DFT results

[PBEsol] Al9Ni4Co2 (No. 146): density of states N(E) averaged over approximately EF ± 0.4 eV = 0.445 states/eV per atom, alloy formation enthalpy from the P-3m1 parent compounds Co2Al3 and Ni2Al3 = -6.173 meV atom⁻¹
[TASK] B1 InSe, Sc_{In} defect, 3.7% Sc doping (remark: doubtful: the k-mesh, or the interpolation on it, may be too coarse): density of states N(E) averaged over approximately EF ± 0.4 eV = 0.329 states/eV per atom
[r2SCAN] SnSiGe2 (P3m1) (remark: doubtful): density of states N(E) averaged over approximately EF ± 0.4 eV = 0.165 states/eV per atom
[r²SCAN-L] Mo5NbTaP7 (No. 156), neutral V_{Mo} defect (site 2 of 5), 42-atom host supercell: density of states N(E) averaged over approximately EF ± 0.4 eV = 0.427 states/eV per atom